At the HSE06 level, a sodium–silver defect pair (NaZn–AgZn) in wurtzite ZnO (charge 0, spin 1, about Cs symmetry, nucleus: Ag with 4 O at 2.06 to 2.13 Å, part of the defect and with the most spin) (remark: transition-metal guests' couplings missed their lab check; the orbital term is left out, and may be large) shows a ¹⁰⁷Ag dipolar hyperfine coupling T (A_∥ = a_iso + 2T) of 5.96 MHz.